Calculated properties

Zn diffusion in bulk hcp Ru by GGA-PBEsol (remark: the same calculation in r2SCAN missed its lab check) -> energy difference between substitutional Zn and the most stable state of Zn there 0.00 eV, energy difference between the substitutional Zn–vacancy pair on Ru sites and the most stable state of Zn there 2.76 eV